Pd3VTe4 in No. 215
functional: r²SCAN+rVV10
Te 5p orbital occupancy per atom: 4.2
centroid of the occupied Te 5p PDOS (EF = 0): -3.31 eV

NiPtSnO6 in No. 102
functional: hybrid DFT (HSE06)
largest unsigned sphere-projected magnetic moment among nickel sites: 1.73 Bohr magnetons
largest unsigned sphere-projected magnetic moment among platinum sites: 0.55 Bohr magnetons
largest unsigned sphere-projected magnetic moment among oxygen sites: 0.21 Bohr magnetons

Ba2Pt3InSn4 in No. 115
functional: DFT (r2SCAN)
bandwidth of hyperbolic dispersion: 0.00 eV
interband ε2 averaged over 800–2500 nm: 29

Zr6IrN in P-1
functional: DFT (r2SCAN)
remark: metallic, and in good metals electrons carry most of the heat
B/G: 2.06
longitudinal wave speed cL: 5.09 km s⁻¹
sound velocity vT (shear mode): 2.77 km s⁻¹
mean sound velocity vm: 3.09 km s⁻¹
TD: 342 K
minimum lattice thermal conductivity: 0.82 W/m-K